Ni on Se's site in free-standing monolayer 2H-WSe2 by dielectric-dependent range-separated hybrid r2SCAN => most stable charge with Fermi level in mid gap 0.00 e, highest stable charge 1 e, lowest stable charge -1 e
Au on W's site in free-standing monolayer 2H-WS2 by hybrid DFT (HSE06) => most stable charge with Fermi level in mid gap 0.00 e, highest stable charge 1 e, lowest stable charge -1 e